monoclinic Ge3 Si1 Ti1 V1 (No. 5); rev-vdW-DF2 (remark: doubtful: it includes the strain energy of another functional's geometry); formation energy: -0.25 eV per atom
monoclinic Al1 Cu2 Ga1 Se2 Te2 (No. 5); r²SCAN; formation energy: -0.50 eV per atom
Mo3Ru5 (P-6m2); r²SCAN; formation energy: 0.07 eV per atom
YFeOSe2 (C2/m); GGA-PBEsol; formation energy: -1.61 eV per atom
rhombohedral Al2 B5 N6 P1 (No. 160); r²SCAN; formation energy: -0.84 eV per atom
monoclinic Cs1 Rb1 S4 Sr1 Th1 (No. 10); r²SCAN; formation energy: -2.11 eV per atom
monoclinic Cu1 Mg1 Se2 (No. 8); HSE; formation energy: -0.66 eV per atom
monoclinic I2 O2 Pb2 Zn1 (No. 12); BEEF-vdW; formation energy: -1.13 eV per atom
rhombohedral Au1 Cu3 Sc1 Sn1 (No. 160); PET-MAD-S 1.6 (machine-learned potential); formation energy: -0.29 eV per atom
orthorhombic Al1 Au2 Cu1 (No. 65); r²SCAN+SOC; formation energy: -0.26 eV per atom
cubic C1 In1 Zr3 (No. 221); DFT-LDA; formation energy: -0.64 eV per atom
monoclinic Ag1 As3 O6 (No. 10); HSE; formation energy: -0.43 eV per atom
tetragonal Ag1 In1 (No. 129); AM05; formation energy: 0.02 eV per atom
monoclinic Ga1 N6 Sc2 Y3 (No. 12); HSE; formation energy: -1.51 eV per atom
cubic Hf1 N1 Zr3 (No. 221); DFT-LDA (remark: doubtful: it includes the strain energy of another functional's geometry); formation energy: -0.86 eV per atom
tetragonal Li1 S2 Tl1 (No. 115); TM; formation energy: -0.68 eV per atom